First-principles data

formula	symmetry	case	functional	remark	result
LaLuCl2Br4	C2, #5	-	optB88-vdW	doubtful	electron effective mass m* 3.81 m_e
Au2CoSn	Fm-3m, #225	-	optPBE-vdW	not the ground state	ΔH_f 0.2 eV per atom
In2B2As3Sb	Fmm2, #42	at 2 gigapascals	r²SCAN	-	d_max from B to its first coordination shell 2.352 angstrom; ΔV/V_0 -2.470 %
T′-La2CuO4	I4/mmm	+1.6% biaxial strain in the (100) plane	optB88-vdW+U	-	D(E) averaged from about 0.2 eV below to about 0.2 eV above E_F 0.199 states/eV per atom
Ca2LiGa3Al4	P-4m2, #115	-	PET-OMat-S (machine-learned potential)	-	elastic constant C44 33.31 GPa; Poisson's ratio (Voigt–Reuss–Hill average) 0.233; polycrystalline longitudinal sound velocity 5.295 km s⁻¹; transverse sound velocity v_t of the polycrystalline aggregate 3.126 km s⁻¹; Debye temperature from elastic constants 377.7 K
Ga4NAs2Sb	R3m	-	HSE	doubtful: it includes the strain energy of another functional's geometry	ΔH_f -0.1 eV per atom
Pb2ZrO2Se2	I4/mmm	+2% uniaxial strain along [110]	r2SCAN+SOC	-	electron effective mass m* 0.33 m_e
LiAgAl2Se4	I-42m, #121	-	BLYP	-	electron effective mass m* 0.20 m_e
TaRh3Co3Al	Amm2, #38	sheared by +0.75% between the [001] and [010] axes	r²SCAN	-	D(E) averaged from about 0.2 eV below to about 0.2 eV above E_F 0.804 states/eV per atom; strain energy per atom 0.255 meV per atom; shear stress component 0.847 GPa
Mg6Rh2Pt	P-3m1, #164	(0001) biaxial strain, ε = -1%	WC+SOC	-	calculated band-gap energy 0.0 eV
COTe	R3m, #160	uniaxial strain ε = +2% along [11-20]	r2SCAN+D3(BJ)	doubtful: the differences between the cells may be largely numerical noise or rounding; without LO-TO splitting	highest Γ-point phonon frequency 1975 cm^-1
CoNiSn6	R-3, #148	-	GGA-PBEsol	-	ΔH_f -0.1 eV per atom